Formula & Space group & Case & Functional & Calculated band gap [eV] \\
\hline
Ta3NbO10 & Cm & +1.6% biaxial strain in the (001) plane & GW (G0W0 from r2SCAN) & 3.08 \\
tetragonal WCoNi$_{2}$Ge$_{2}$ (tungsten cobalt nickel germanide) & P4mm, #99 & - & HSE & 0.00 \\
tetragonal ScRu$_{2}$P$_{2}$ (scandium ruthenium phosphide) & I4/mmm, #139 & - & r²SCAN & 0.00 \\
rhombohedral CO$_{2}$ & R$\bar{3}$c, #167 & - & rev-vdW-DF2 & 6.43 \\
trigonal BTe & P$\bar{3}$m1, #164 & - & revM11 & 6.27 \\
monoclinic intermetallic TiZn$_{2}$Al$_{5}$ & C2/m, #12 & +1% biaxial strain parallel to (010) & HSEsol & 0.00 \\
orthorhombic NbWMo$_{2}$Te$_{8}$ (niobium tungsten molybdenum telluride) & Pmm2, #25 & - & MS0 & 0.00 \\
trigonal W$_{3}$TaS$_{6}$Se$_{2}$ & P3m1, #156 & - & GGA-PBEsol & 0.00 \\
Ba2SrCu3In9 & Fmm2 & on the lattice of Ba2SrAu3In9 & HSE & 0.00 \\
CuNCO & P21/m & +1.5% biaxial strain in the (001) plane & TASK & 3.81 \\
rhombohedral SiCl$_{3}$ & R$\bar{3}$, #148 & pressurized to 0.5 GPa & LDA & 4.57 \\
cubic Hf$_{4}$GaO$_{8}$ (hafnium gallium oxide) & F$\bar{4}$3m, #216 & -1% biaxial strain parallel to (001) & GGA-PBEsol & 0.00 \\